Crystal  Symmetry  System  Functional  Remark  Result
CuAl<sub>6</sub>(001) surface  #139  film thickness 13.4 Å  TM  doubtful: the k-mesh, or the interpolation on it, may be too coarse  density of states within about 0.2 eV of the Fermi energy 0.483 states/eV per atom
TiNb<sub>2</sub>Mo<sub>3</sub>(110) surface  #123  film thickness 6.7 Å  BEEF-vdW  doubtful  density of states within about 0.2 eV of the Fermi energy 1.143 states/eV per atom
Ag<sub>4</sub>SnSe<sub>5</sub>(001) surface  #87  film thickness 5.5 Å  r²SCAN  -  density of states within about 0.2 eV of the Fermi energy 0.508 states/eV per atom
La<sub>3</sub>Ag<sub>2</sub>Zn(110) surface  #123  film thickness 10.6 Å  r2SCAN+SOC  -  density of states within about 0.2 eV of the Fermi energy 0.980 states/eV per atom
Hf<sub>4</sub>GePN<sub>2</sub>  #187  -  r²SCAN  -  density of states within about 0.2 eV of the Fermi energy 0.254 states/eV per atom
CaCuSn  P4/nmm  -  SOGGA  -  density of states within about 0.2 eV of the Fermi energy 0.493 states/eV per atom
IrCo<sub>4</sub>Al<sub>5</sub>(110) surface  #123  film thickness 8.1 Å  r²SCAN  doubtful  density of states within about 0.2 eV of the Fermi energy 0.611 states/eV per atom
Ti<sub>2</sub>Pd<sub>2</sub>Sn  #166  -  vdW-DF  -  density of states within about 0.2 eV of the Fermi energy 0.786 states/eV per atom; spin polarisation near the Fermi level 52.05 %; highest spin magnetic moment among all atomic sites 0.806 μ_B